Computed values

## bare TiN(100), ordered monolayer of the phosphonic acid C10H6F17O3P (R-PO(OH)2 → RPO3H* + ½ H2, R = 1H,1H,2H,2H-perfluorodecyl), 2.8 molecules per nm², 1 per cell
r2SCAN+rVV10 on rev-vdW-DF2 geometries results
remark: not checked against measurements
average reaction energy per adsorbate (uncoated surface and gas as reference, negative = favourable): -3.81 eV
work function of the bare surface: 2.79 eV